Computed values

Compound, Symmetry, Method, Calculated band gap E_g [eV]
tetragonal RePd8, I4/mmm, DFT-LDA, 0.00